{"formula": "I2 adsorbed on the O-precovered (13.0 nm⁻²), Ni/Si-terminated NiSi(111) surface", "case": "slab cell with a surface area of 1.16 nm²", "xc": "rev-vdW-DF2", "remark": "the surface itself rearranges; the layer rearranges into a lower form than its reference; an adsorbed state may be short-lived; the layer has a lower arrangement that the search missed; may include a further rebuilding of the surface", "d(I_ads–Ni_surf), shortest [Å]": 2.72, "I–I bond distance in the adsorbate [Å]": 2.73}